{"compound": "HgReO3", "space_group": "Pm-3m", "method": "WC", "density of states N(E) averaged over approximately EF ± 0.4 eV [states/eV per atom]": 0.544}
{"compound": "TaNbAsP", "space_group": "Imm2", "system": "(100) surface, 10.1 Å film", "method": "r2SCAN", "γ_surf [J/m2]": 2.52}
{"compound": "(111)-oriented fcc cadmium surface", "system": "12.6 Å thick layer", "method": "PW91", "remark": "doubtful: it includes the strain energy of another functional's geometry", "γ_surf [J/m2]": 0.18, "experiment": "Cd (phase not stated): mean surface energy = 0.67 J/m² (573 K)"}
{"compound": "(10-10)-oriented CrFeTe2 surface", "space_group": "P-3m1", "system": "10.4 Å thick layer", "method": "PBE", "density of states N(E) averaged over approximately EF ± 0.2 eV [states/eV per atom]": 0.916, "degree of spin polarisation around EF [%]": -4.98, "highest spin moment of any atom [μ_B]": 3.284}